DFT results

r²SCAN+rVV10 run on P4/nmm ThOS(001) on P63/mmc WSe2(0001) finished: interface separation energy = 0.31 J/m², smallest cross-interface atomic separation = 3.62 Å, interfacial dipole = 0.04 eV
r²SCAN+rVV10 run on Cmcm LaRh(111) on R-3m CuGaO2(01-12) (remark: this method failed a lab check: work of separation) finished: interface separation energy = 1.46 J/m²
r²SCAN+rVV10 run on NdZn(110) [Pm-3m]/CuAlTe2(110) [I-42d] stack (remark: this method failed a lab check: work of separation) finished: interface separation energy = 1.34 J/m²
r²SCAN+rVV10 run on P4/mcc TaTe4(100) on P-6m2 NbN(10-10) finished: interface separation energy = 0.40 J/m², smallest cross-interface atomic separation = 3.29 Å, work function difference (TaTe4 minus NbN) = -0.72 eV
r²SCAN+rVV10 run on W(110) [Im-3m]/Bi2Sn2O7(110) [Fd-3m] stack (remark: this method failed a lab check: work of separation) finished: interface separation energy = 2.17 J/m²
r²SCAN+rVV10 run on MgCu2(100) [Fd-3m]/Si(100) [Fd-3m] stack (remark: this method failed a lab check: work of separation) finished: interface separation energy = 2.39 J/m²
r²SCAN+rVV10 run on YNi2(100) [Fd-3m]/HfN(100) [Fm-3m] stack finished: interface separation energy = 2.59 J/m², smallest cross-interface atomic separation = 1.89 Å, work function difference (YNi2 minus HfN) = 1.77 eV
r²SCAN+rVV10 run on Sb2Te3(0001) [R-3m]/CaWO4(001) [I41/a] stack finished: interface separation energy = 0.27 J/m², smallest cross-interface atomic separation = 3.21 Å, interfacial dipole = -0.16 eV
r²SCAN+rVV10 run on NiS(11-20) [R3m]/ZnTe(110) [F-43m] stack (remark: this method failed a lab check: work of separation) finished: interface separation energy = 0.38 J/m²
r²SCAN+rVV10 run on Gd3BiO3(100) [C2/m]/SiS2(010) [Ibam] stack finished: interface separation energy = 0.39 J/m², smallest cross-interface atomic separation = 2.94 Å, interfacial dipole = -0.60 eV
r²SCAN+rVV10 run on NdSe(100) [Fm-3m]/In(001) [I4/mmm] stack finished: interface separation energy = 1.15 J/m², smallest cross-interface atomic separation = 3.29 Å, work function difference (NdSe minus In) = -1.57 eV
r²SCAN+rVV10 run on MoSi2(001) [I4/mmm]/InGaO3(10-12) [P63/mmc] stack (remark: this method failed a lab check: work of separation) finished: interface separation energy = 2.29 J/m²